At the r2SCAN-L level, Mg$_{3}$Pd$_{4}$Sn$_{2}$ (P$\bar{3}$m1) shows a density of states within about 0.2 eV of the Fermi level of 0.302 states/eV per atom. At the AM05 level, 1T-PtSe2 (P-3m1) shows a density of states within about 0.2 eV of the Fermi level of 0.275 states/eV per atom and a mean Fermi velocity of 4.616 10⁵ m/s. According to LDA, CaLiGa3 (I-4m2) (-3% uniaxial strain along [100]) has a density of states within about 0.2 eV of the Fermi level of 0.347 states/eV per atom, an energy relative to the unstrained cell of 4.278 meV/atom and a uniaxial stress, positive in tension of -2.265 GPa. According to HSEsol, VPdAu (Pmmm) (uniaxial strain ε = +2% along [001]) has a density of states within about 0.2 eV of the Fermi level of 0.404 states/eV per atom. At the vdW-DF-cx level, YB$_{6}$ (Pm$\bar{3}$m) ((110) biaxial strain, ε$_{∥}$ = +2%, ε$_{⊥}$ = 0) shows a density of states within about 0.2 eV of the Fermi level of 0.128 states/eV per atom. According to LDA, Zr5Ni4Al (P4/m) (-1.6% uniaxial strain along [110]) has a density of states within about 0.2 eV of the Fermi level of 0.722 states/eV per atom. According to WC, Ni2GeSi (Pmc21) (remark: doubtful: the k-mesh, or the interpolation on it, may be too coarse) has a density of states within about 0.2 eV of the Fermi level of 0.296 states/eV per atom. According to PBEsol, Pd3C (P6322) has a density of states within about 0.2 eV of the Fermi level of 0.419 states/eV per atom. At the PBEsol level, CoRh4Ni2Cu (P4mm) shows a density of states within about 0.2 eV of the Fermi level of 1.531 states/eV per atom, a spin polarisation near the Fermi level of 2.66 %, a shear modulus (Hill average) of 111.9 GPa, a Young's modulus (Hill average) of 290.8 GPa, an elastic constant C11 of 408.3 GPa and an elastic constant C12 of 132.0 GPa. At the WC level, HfZn$_{7}$ (Fm$\bar{3}$m) shows a density of states within about 0.2 eV of the Fermi level of 0.631 states/eV per atom. According to PBEsol, La$_{2}$FeIr$_{4}$Pb$_{3}$ (P$\bar{4}$m2) has a density of states within about 0.2 eV of the Fermi level of 0.790 states/eV per atom, a spin polarisation near the Fermi level of -30.86 %, a shear modulus (Hill average) of 21.86 GPa, a Young's modulus (Hill average) of 62.03 GPa, an elastic constant C11 of 144.7 GPa and an elastic constant C12 of 108.2 GPa. At the r²SCAN level, Nb (Fd$\bar{3}$m) shows a density of states within about 0.2 eV of the Fermi level of 0.964 states/eV per atom, a shear modulus (Hill average) of 47.78 GPa, a Young's modulus (Hill average) of 131.5 GPa, an energy relative to the bcc structure of 149.3 meV/atom, a Poisson's ratio (Hill average) of 0.376 and a longitudinal speed of sound in a polycrystal of 5.400 km/s. When Nb (Im-3m) is measured, the Poisson's ratio is 0.392 and the longitudinal speed of sound is 5.03 km/s (ultrasonic). When Nb (bcc, Im-3m) is measured, the shear modulus is 37.5 GPa (polycrystal, 298 K) and the Young's modulus is 103.4 GPa. At the r²SCAN level, LaNiAs$_{2}$ (P4/nmm) (biaxially strained by +1% in the (001) plane) shows a density of states within about 0.2 eV of the Fermi level of 0.714 states/eV per atom, an energy relative to the unstrained cell of 0.695 meV/atom and a mean in-plane stress, positive in tension of 0.423 GPa. At the PBEsol level, Co$_{5}$Pt$_{4}$Ni (P3m1) (remark: doubtful) shows a density of states within about 0.2 eV of the Fermi level of 0.942 states/eV per atom and a spin polarisation near the Fermi level of -61.16 %. According to PBEsol, AgCu$_{4}$NiIn$_{2}$ (Pm) has a density of states within about 0.2 eV of the Fermi level of 0.379 states/eV per atom. According to rMS-RPBEl, FeCo2Cd (P4/mmm) has a density of states within about 0.2 eV of the Fermi level of 0.514 states/eV per atom, a mean Fermi velocity of 4.273 10⁵ m/s, a spin polarisation near the Fermi level of -47.47 % and a largest spin moment on one atom of 2.900 μB. At the HSE12 level, Co$_{2}$NiAl$_{2}$ (R3m) shows a density of states within about 0.2 eV of the Fermi level of 0.140 states/eV per atom, a spin polarisation near the Fermi level of 27.46 % and a largest spin moment on one atom of 1.980 μB. At the PBEsol level, eta-AuSn$_{4}$ (Ccce) shows a density of states within about 0.2 eV of the Fermi level of 0.442 states/eV per atom. According to HSEsol, La$_{3}$Au$_{2}$Si$_{4}$ (C2/m) has a density of states within about 0.2 eV of the Fermi level of 0.385 states/eV per atom. According to HSE06, Pt$_{2}$Pd$_{3}$Cu (P4/mmm) (uniaxial strain ε = +0.8% along [100]) has a density of states within about 0.2 eV of the Fermi level of 0.918 states/eV per atom. According to HSE06, a sheet of GeSeTe has a density of states within about 0.2 eV of the Fermi level of 0.319 states/eV per atom. At the rSCAN level, WC (P63/mmc) shows a density of states within about 0.2 eV of the Fermi level of 0.276 states/eV per atom, a mean Fermi velocity of 3.668 10⁵ m/s and an energy relative to the P4/nmm structure of -215.1 meV/atom. According to WC, Pd3SmB (Pm-3m, no. 221) has a density of states within about 0.2 eV of the Fermi level of 3.676 states/eV per atom, a spin polarisation near the Fermi level of 78.93 % and a largest spin moment on one atom of 5.508 μB. According to LDA, Pt$_{5}$Cu (P$\bar{6}$2m) has a density of states within about 0.2 eV of the Fermi level of 1.579 states/eV per atom.